formula, space group, case, theory, remark, result
Pt₃Ir₂Co₅, "P3m1, #156", -, v2-sregTM, -, net magnetization 1.0 μ_B/atom
C4H5NO3, P212121, at 3 GPa, MS1, doubtful, effective mass of electrons 5.94 mₑ
Ag₃SH₂, "Immm, #71", -, SevenNet-l3i5 (machine-learned potential), doubtful: it relaxed to a cell whose proportions differ from the given one's by over 8%, lowest Γ-point phonon frequency excluding acoustic modes (imaginary reported as negative) -56.29 1/cm
Cr3NbTi2N6, P3m1, -, r2SCAN, -, average DOS within approximately ±0.4 eV of the Fermi level 0.265 states/eV per atom; spin polarization P close to the Fermi level -23.58 %; largest on-site spin moment 2.361 μ_B